First-principles data

At the DFT (r2SCAN) level, Al3MnNi2 (P-3m1) shows a calculated bandgap energy of 0.00 eV.